Calculated properties

compound & symmetry & case & theory & remark & result \\
\hline
(010)-oriented orthorhombic LaRu$_2$AlO$_6$ surface & Pmn2$_1$, #31 & 11.1 Å thick film & DFT (r2SCAN) & - & mean distance to the nearest neighbour 1.937 Å; distance between the film's outermost nuclei 9.617 Å; shortest distance between two atoms 1.780 Å \\
Sc$_3$As$_2$S & - & slab model of the (10-10) surface, t$_{film}$ ≈ 10 Å, surface ∥ parent {211}_cubic, outermost Sc → Bi & DFT (PBEsol) & - & mean distance to the nearest neighbour 2.585 Å; height between the outermost atoms 10.07 Å; distance from a replaced site to the nearest atom of the rest of the film 2.676 Å \\
(100)-oriented tetragonal MnFe$_3$ surface & I4/mmm, #139 & 6.9 Å thick film & DFT (PBEsol) & doubtful & mean distance to the nearest neighbour 2.393 Å; distance between the film's outermost nuclei 5.342 Å; shortest distance between two atoms 2.346 Å \\
RuRh2Pd & P4/mmm & (110) surface, 5.7 Å film & DFT (r2SCAN) & - & mean distance to the nearest neighbour 2.616 Å; distance between the film's outermost nuclei 3.873 Å; shortest distance between two atoms 2.570 Å \\
PdCuZnAl & F-43m & (110) surface, 10.6 Å film & DFT (r2SCAN) & - & mean distance to the nearest neighbour 2.552 Å; distance between the film's outermost nuclei 8.620 Å; shortest distance between two atoms 2.515 Å \\
(001)-oriented orthorhombic Ti$_5$Ru$_6$Al surface & Immm, #71 & 19.3 Å thick film & DFT (r2SCAN) & - & mean distance to the nearest neighbour 2.589 Å; distance between the film's outermost nuclei 17.27 Å; shortest distance between two atoms 2.524 Å \\
Fe2O3 & - & (100) film, about 10 Å thick, with Co for the outermost Fe & DFT (PBEsol) & - & mean distance to the nearest neighbour 1.848 Å; height between the outermost atoms 8.975 Å; distance from a replaced site to the nearest atom of the rest of the film 1.819 Å \\
WTi$_2$VC$_4$ & - & slab model of the (11-20) surface, about 8 Å thick, with tantalum in place of the outermost titanium & DFT (PBEsol) & - & mean distance to the nearest neighbour 2.057 Å; height between the outermost atoms 6.312 Å; distance from a replaced site to the nearest atom of the rest of the film 2.052 Å \\
(11-20)-oriented rhombohedral RuIrNi$_2$Al$_4$ surface & R-3m, #166 & 10.4 Å thick film & DFT (r2SCAN) & - & mean distance to the nearest neighbour 2.486 Å; distance between the film's outermost nuclei 8.542 Å; shortest distance between two atoms 2.410 Å \\
(11-20)-oriented trigonal GaBNP surface & P3m1, #156 & 9.5 Å thick film & hybrid DFT (HSE06) & - & mean distance to the nearest neighbour 1.719 Å; distance between the film's outermost nuclei 8.436 Å; shortest distance between two atoms 1.396 Å \\
(11-20)-oriented trigonal BaCaPt$_2$Ga$_2$ surface & P-3m1, #164 & 6.6 Å thick film & DFT (r2SCAN) & - & mean distance to the nearest neighbour 2.700 Å; distance between the film's outermost nuclei 4.497 Å; shortest distance between two atoms 2.483 Å \\
(100)-oriented tetragonal RbLiCl$_2$ surface & P4/nmm, #129 & 9.4 Å thick film & hybrid DFT (HSE06) & - & mean distance to the nearest neighbour 2.575 Å; distance between the film's outermost nuclei 7.550 Å; shortest distance between two atoms 2.277 Å \\
(100)-oriented orthorhombic SrZn$_2$Al$_5$ surface & Immm, #71 & 10.4 Å thick film & DFT (r2SCAN) & - & mean distance to the nearest neighbour 2.627 Å; distance between the film's outermost nuclei 8.518 Å; shortest distance between two atoms 2.509 Å \\
Nb2Cu3Al & P63/mmc & (10-10) surface, 4.3 Å film & DFT (r2SCAN) & - & mean distance to the nearest neighbour 2.467 Å; distance between the film's outermost nuclei 2.755 Å; shortest distance between two atoms 2.414 Å \\
(001)-oriented tetragonal MgIrGe surface & P4/nmm, #129 & 12.3 Å thick film & DFT (r2SCAN) & - & mean distance to the nearest neighbour 2.603 Å; distance between the film's outermost nuclei 9.719 Å; shortest distance between two atoms 2.528 Å \\
(100)-oriented URh2Ge2 surface & P4/nmm, no. 129 & 8.3 Å thick film & DFT (PBEsol) & not the ground state & mean distance to the nearest neighbour 2.525 Å; distance between the film's outermost nuclei 6.725 Å; shortest distance between two atoms 2.417 Å \\
monoclinic Tl$_2$HfSe$_3$ & P2$_1$/m, #11 & two-dimensional (2D) nanosheet, 2L & r2SCAN+rVV10 & - & mean distance to the nearest neighbour 2.777 Å; height between the outermost atoms 20.84 Å; mean spacing of the layers 10.55 Å \\
ZrPt8 & I4/mmm & (100) surface, 8.4 Å film & DFT (r2SCAN) & - & mean distance to the nearest neighbour 2.734 Å; distance between the film's outermost nuclei 7.021 Å; shortest distance between two atoms 2.722 Å \\
(11-20)-oriented hexagonal MgMoN$_2$ surface & P6$_3$/mmc, #194 & 4.3 Å thick film & DFT (r2SCAN) & - & mean distance to the nearest neighbour 1.919 Å; distance between the film's outermost nuclei 3.031 Å; shortest distance between two atoms 1.830 Å \\
InGa$_4$Bi & - & slab model of the (11-20) surface, about 7 Å thick, with germanium in place of the outermost gallium & DFT (PBEsol) & - & mean distance to the nearest neighbour 2.785 Å; height between the outermost atoms 5.247 Å; distance from a replaced site to the nearest atom of the rest of the film 2.621 Å \\
(110)-oriented tetragonal Mg$_5$In$_4$Al surface & P4/mmm, #123 & 9.0 Å thick film & DFT (r2SCAN) & - & mean distance to the nearest neighbour 3.029 Å; distance between the film's outermost nuclei 7.303 Å; shortest distance between two atoms 2.815 Å \\
rhombohedral Cu$_2$MoCl$_6$ & R3, #146 & two-dimensional (2D) nanosheet, 1 ML & r2SCAN+D3(BJ) & - & mean distance to the nearest neighbour 2.230 Å; height between the outermost atoms 2.872 Å; lattice constant a 6.263 Å \\
(100)-oriented tetragonal Rh$_2$Pt surface & I4/mmm, #139 & 8.1 Å thick film & DFT (r2SCAN) & - & mean distance to the nearest neighbour 2.601 Å; distance between the film's outermost nuclei 6.605 Å; shortest distance between two atoms 2.540 Å \\
CaY3Bi4 & P2/c & (010) surface, 8.8 Å film & DFT (r2SCAN) & - & mean distance to the nearest neighbour 3.106 Å; distance between the film's outermost nuclei 7.232 Å; shortest distance between two atoms 3.016 Å \\